1. (100)-oriented ordered CdSe0.6Te0.4 surface in I-4m2, 6.6 Å film: HSE06 hybrid DFT electron affinity 3.80 eV
2. (110)-oriented Rb2PdCl3I surface in Amm2, 8.2 Å film: r2SCAN+rVV10 electron affinity 3.90 eV
3. SrGeSe3 in C2/m, (001) surface, 14.1 Å film: HSE06 hybrid DFT electron affinity 3.21 eV
4. (11-20)-oriented InSiO3 surface in P-31m, 7.1 Å film: r2SCAN+D4 electron affinity 4.53 eV
5. TiSn3S7Se in Pm, 2D sheet, 2 layers: r2SCAN+D3(BJ) (remark: doubtful) electron affinity 5.93 eV
6. ScSbSe2Te, 2D sheet: HSEsol (remark: doubtful) electron affinity 3.69 eV
7. (100)-oriented CaO2 surface in Pna21, 10.5 Å film: DFT (PBEsol) electron affinity 1.45 eV
8. (100)-oriented ordered AlP0.4As0.2Sb0.4 surface in Imm2, 4.1 Å film: r2SCAN meta-GGA electron affinity 3.61 eV
9. ordered Cd0.8Zn0.2S, thin film exposing the (010) face, about 10 Å thick ({110} on the underlying cubic axes), with Se for the outermost S: HSEsol electron affinity 3.97 eV
10. (101)-oriented InGa2Te4 surface in I-42m, 10.9 Å film: HSE06 hybrid DFT electron affinity 4.68 eV
11. (100)-oriented ordered HgS0.4Te0.6 surface in I-4m2, 6.7 Å film: HSE06 hybrid DFT (remark: doubtful: the cell's symmetry or starting geometry may have kept it from a lower structure) electron affinity 4.43 eV
12. WMo2S5Te in Cm, 2D sheet, 1 layer: DFT (PBEsol) (remark: doubtful) electron affinity 3.69 eV
13. (110)-oriented Mg5ZnO6 surface in P-4m2, 7.9 Å film: DFT-LDA electron affinity 3.19 eV
14. RhTeBr in P3m1, 2D sheet, 1 layer: DFT-LDA (remark: doubtful) electron affinity 3.96 eV
15. (001)-oriented Sc2MoO6 surface in P42/mnm, 9.3 Å film: HISS electron affinity 2.13 eV
16. SrCuBiS3 in P21/m, (010) surface, 3.9 Å film: r2SCAN meta-GGA electron affinity 2.86 eV
17. (100)-oriented HfS surface in I41md, 11.8 Å film: HSE06 hybrid DFT electron affinity 3.96 eV
18. (001)-oriented cubic PdSe2 surface, 6.2 Å film: r2SCAN meta-GGA electron affinity 5.22 eV; vs measured: PdSe2 (Pbca): electron affinity = 4.35 eV (nanostructure, 10.5 nm thick nanosheet)
19. (100)-oriented PbSe2 surface in I4/mcm, 12.8 Å film: r2SCAN+rVV10 electron affinity 4.68 eV
20. (11-20)-oriented Hf2TiSiC4 surface in P3m1, 8.5 Å film: r2SCAN meta-GGA electron affinity 2.69 eV
21. ScBr3, 2D sheet: DFT (PBEsol) electron affinity 4.14 eV
22. Cs2NiPo2 in Immm, (100) surface, 7.9 Å film: HSE06 hybrid DFT electron affinity 1.85 eV
23. NaSnBr3 in Cmc21, 2D sheet, 1 layer: HSE06 hybrid DFT electron affinity 3.72 eV
24. (11-20)-oriented CsPbTlBr6 surface in P312, 3.8 Å film: r2SCAN meta-GGA electron affinity 4.45 eV
25. (11-20)-oriented ordered LaPtSb0.5P0.5 surface in P3m1, 8.8 Å film: r2SCAN+SOC electron affinity 3.64 eV
26. RbK2I3 in P-3m1, (11-20) surface, 12.6 Å film: DFT (PBEsol) electron affinity 1.83 eV
27. (010)-oriented Ca2ScBiO6 surface in P21/c, 8.6 Å film: r2SCAN meta-GGA electron affinity 4.78 eV
28. Zn5S2SeTe2 in R3m, (11-20) surface, 8.1 Å film: DFT-LDA electron affinity 3.76 eV
29. (100)-oriented SnGe4Si surface in I-4m2, 8.2 Å film, hydrogen-capped: DFT (PBEsol) electron affinity 3.62 eV
30. (001)-oriented CaBi2O4 surface in C2/m, 18.3 Å film: HSE06 hybrid DFT electron affinity 3.15 eV
31. (110)-oriented Ba2Hf3O8 surface in C2/m, 5.7 Å film: r2SCAN meta-GGA electron affinity 1.33 eV
32. Rb2NiCl5 in I4mm, (100) surface, 17.6 Å film: vdW-DF2 electron affinity 6.14 eV